DFT results

Within PET-OMat-S (machine-learned potential), VFeCoRh in Pmmm is found to have a Voigt–Reuss–Hill shear modulus of 96.51 GPa, an E_Hill of 240.3 GPa, a ν (Hill average) of 0.245, a longitudinal wave speed cL in a polycrystal of 5.613 km s⁻¹, a polycrystalline shear wave velocity of 3.261 km s⁻¹ and an elastic-constant Debye temperature TD of 466.9 K. Within PET-OMat-S+D3(BJ) (machine-learned potential), ordered Sn0.5Ge0.5O2 in I4_1/amd is found to have a Voigt–Reuss–Hill shear modulus of 70.88 GPa, an E_Hill of 187.9 GPa, an elastic stiffness constant C11 of 309.5 GPa, an elastic stiffness constant C12 of 70.66 GPa, an elastic stiffness constant C13 of 125.1 GPa and an elastic stiffness constant C33 of 379.3 GPa.